When the (0001) surface of PtIn (P6/mmm, #191) is calculated with BEEF-vdW, on RPBE's structures, the adsorption energy of COOH by BEEF-vdW is -0.41 eV, the adsorption energy of HCOO by BEEF-vdW is -1.01 eV and the adsorption energy of COOH less that of HCOO by BEEF-vdW is 0.60 eV.